DFT results

When Mg2VO3 (Immm, No. 71) (temperature: 300, grain: 20) is calculated with Boltzmann equation in r²SCAN+U (remark: without scattering by spins), the mean lattice thermal conductivity at 300 K by the Boltzmann equation in r2SCAN+U is 34.82 W/(m K), the lattice thermal conductivity in its worst direction at 300 K by the Boltzmann equation in r2SCAN+U is 30.96 W/(m K), the ratio of the best direction's lattice thermal conductivity to the worst's at 300 K by the Boltzmann equation in r2SCAN+U is 1.26 and the mean lattice thermal conductivity in r2SCAN+U at 300 K in grains of 20 nm is 11.2 W/(m K).